Calculated properties

When the reaction O-H* + O-Al(OH)2* → (O)2Al(OH)* + H2O (condensation; following O-H* + AlMe3 → O-AlMe2* + CH4 and then O-AlMe2* + H2O → O-AlMe(OH)* + CH4 and then O-AlMe(OH)* + H2O → O-Al(OH)2* + CH4; the grafted Al is bonded to one O and one OH of the surface) on OH-covered a-SiO<sub>2</sub> with 4.1 OH sites per nm² (slab area 1.45 nm² per cell) is calculated with HSE06-D3(BJ)//r2SCAN+rVV10 (remark: not checked against measurements; one patch of a glass that a learned potential made), the activation energy E<sub>a</sub> is 0.61 eV, the reverse activation barrier E<sub>a</sub>,r with respect to the adsorbed products is 0.59 eV and the effective activation barrier E<sub>eff</sub> (maximum height of any state above any preceding state, desorption included) is 1.50 eV.